{"compound": "polar orthorhombic (Pca21) ZrO2 with Si on 3.12% of the cation sites and Ti on 3.12% of the cation sites", "system": "stress-free, one quasi-random Zr30SiTiO64 cell, uniform polarization reversal through the tetragonal structure", "method": "r2SCAN+rVV10", "remark": "not checked against measurements; the polar phase is strongly distorted", "switching barrier [meV per formula unit]": 20.2, "energy of the reversed state relative to the start, with the dopants left in place [meV per formula unit]": 10.0, "spontaneous polarization (half the charge switched along c) [μC/cm²]": 40.1}